Crystal & Space group & Case & Method & Density of states within about 0.2 eV of the Fermi level [states/eV per atom] & Energy relative to the unstrained cell [meV/atom] & Mean in-plane stress, positive in tension [GPa] \\
\hline
hexagonal La$_{2}$VMoN$_{4}$ & P$\bar{6}$m2, #187 & ε$_{biax}$ = +1% in the (0001) plane & DFT (PBE) & 0.425 & 1.868 & 2.232 \\